DFT-r2SCAN run on Q-phase NaNbO₃ finished: shear modulus G = 63 GPa, modulus of elasticity = 155 GPa
r2SCAN+rVV10 run on Al1 H6 K2 Li1 (Fm3̄m, #225) finished: shear modulus G = 28 GPa, modulus of elasticity = 66 GPa
DFT-r2SCAN run on Al1 F6 Li1 Mg1 (P4₂nm, #102) finished: shear modulus G = 53 GPa, modulus of elasticity = 134 GPa
DFT-r2SCAN run on Hf1 Lu4 O8 (Cmcm, #63) finished: shear modulus G = 49 GPa, modulus of elasticity = 131 GPa